DFT results

Calculations on Pb2OS (R-3m) with GGA-PBEsol yield a V/N of 21 Å³ per atom.